According to PBEsol, the (110) surface of Ge3Si (I-42d) (4.0 Å film, hydrogen-capped) has an electron affinity (EA) of 2.9 eV.

According to HISS+SOC, the (010) surface of MgCdSe2 (Cm) (8.5 Å film) has an electron affinity (EA) of 3.6 eV.

At the PBEsol level, HgGa$_2$Se$_2$(0 1 0) surface (C2/m) (thickness t = 9.3 Å) shows an electron affinity (EA) of 4.2 eV.

At the HSE03 level, an atomically thin sheet of PdSe$_6$I$_2$ (P-1) (2-layer stack) shows an electron affinity (EA) of 4.4 eV.

According to HSE06+SOC, an Ir-on-Rh substitution in a sheet of RhSbS$_3$ (1 out of 8) has an electron affinity (EA) of 4.5 eV.

According to PBEsol+D3(BJ), a sheet of Sn2Ge2S3Se5 (Pm) (3 layers) (remark: doubtful) has an electron affinity (EA) of 5.8 eV.

At the HISS level, Ag$_4$TeO$_5$(0 0 1) surface (I4/m) (thickness t = 5.9 Å) (remark: doubtful: this k-mesh is coarse for a metal) shows an electron affinity (EA) of 4.5 eV.

According to PBEsol, Cu$_2$HfSe$_3$(1 1 0) surface (C2/m) (thickness t = 3.7 Å) has an electron affinity (EA) of 4.4 eV.

According to r²SCAN+D3(BJ)-ATM, K$_2$CdO$_2$(0 1 0) surface (Pbcn) (thickness t = 12.3 Å) has an electron affinity (EA) of 2.0 eV.

At the HISS level, an atomically thin sheet of MoSeTe (Imm2) (2-layer stack) shows an electron affinity (EA) of 3.9 eV.

According to rSCAN, K$_2$Ag$_2$GeSe$_4$(0 0 1) surface (Fddd) (thickness t = 10.7 Å) has an electron affinity (EA) of 3.1 eV.

According to r²SCAN+D3(BJ), a sheet of RhBr3 (C2/m) (1 layer) has an electron affinity (EA) of 4.6 eV.

At the PBEsol level, Fr$_2$MoOCl$_5$(1 0 0) surface (I4mm) (thickness t = 3.6 Å) shows an electron affinity (EA) of 4.3 eV.

According to optB88-vdW, Mg$_2$HgS$_3$(0 1 0) surface (Fdd2) (thickness t = 18.2 Å) has an electron affinity (EA) of 4.6 eV.

At the LDA level, an atomically thin sheet of beta-TeI (C2/m) (layer number N = 1) shows an electron affinity (EA) of 4.9 eV.

At the HSE06 level, the (110) surface of thortveitite-type Sc2Ge2O7 (C2/m) (15.4 Å film) shows an electron affinity (EA) of 2.5 eV.

At the HISS level, a (001) slab of Y$_2$O$_3$ (≈13 Å thick, Y → Gd substitution at the outermost Y sites) shows an electron affinity (EA) of 1.2 eV.

According to PBEsol+D3(BJ), the (11-20) surface of Zn5SSe3Te (R3m) (6.0 Å film) has an electron affinity (EA) of 3.5 eV.

At the r²SCAN level, P$_4$N$_6$O(0 1 0) surface (Pnnm) (thickness t = 6.9 Å) shows an electron affinity (EA) of 4.1 eV.

At the PBEsol level, the (111) surface of Rb2ZrBr6 (Fm-3m) (12.3 Å film) shows an electron affinity (EA) of 3.6 eV.

According to TPSS, the (100) surface of KBiO2 (C2/c) (9.6 Å film) has an electron affinity (EA) of 2.9 eV.

At the PBEsol level, Fr$_2$AsOF$_5$(1 0 0) surface (I4mm) (thickness t = 6.4 Å) shows an electron affinity (EA) of 2.5 eV.

According to EV93, a (11-20) slab of TlCdInBr$_6$ (≈10 Å thick, Br → I substitution at the outermost Br sites) has an electron affinity (EA) of 3.5 eV.

At the HSE06 level, ordered W$_{0.5}$Mo$_{0.5}$AlN$_2$(11-20) surface (P3m1) (thickness t = 6.0 Å) shows an electron affinity (EA) of 3.3 eV.